{"formula": "InPtRh2(100) surface", "sg": "I4/mmm, tetragonal", "case": "4.0 Å thick film", "xc": "MS-B86bl", "density of states N(E) averaged over approximately EF ± 0.2 eV [states/eV per atom]": 1.425}
{"formula": "Sc3NiCu2", "sg": "Cmmm", "case": "(010) surface, 13.4 Å film", "xc": "HSE06", "density of states N(E) averaged over approximately EF ± 0.2 eV [states/eV per atom]": 0.613}
{"formula": "Y3RhPd2InSn2", "sg": "Amm2", "xc": "r²SCAN+SOC", "density of states N(E) averaged over approximately EF ± 0.2 eV [states/eV per atom]": 0.482}
{"formula": "InAuMg(110) surface", "sg": "F-43m, cubic", "case": "4.5 Å thick film", "xc": "HSE06", "density of states N(E) averaged over approximately EF ± 0.2 eV [states/eV per atom]": 0.551}
{"formula": "Sn6AuPt2(10-10) surface", "sg": "P-31m, trigonal", "case": "11.5 Å thick film", "xc": "PBEsol", "density of states N(E) averaged over approximately EF ± 0.2 eV [states/eV per atom]": 0.514}
{"formula": "Ir5Mo4Mg(101) surface", "sg": "P4/mmm, tetragonal", "case": "11.0 Å thick film", "xc": "PBEsol", "density of states N(E) averaged over approximately EF ± 0.2 eV [states/eV per atom]": 0.810}
{"formula": "Sc3Se2S(100) surface", "sg": "Immm, orthorhombic", "case": "9.4 Å thick film", "xc": "LDA", "density of states N(E) averaged over approximately EF ± 0.2 eV [states/eV per atom]": 0.736}
{"formula": "CuNiLaSi2", "case": "(100) film, ~8 Å thick, indexed on the ordered crystal's axes", "xc": "HISS+SOC", "density of states N(E) averaged over approximately EF ± 0.2 eV [states/eV per atom]": 0.405}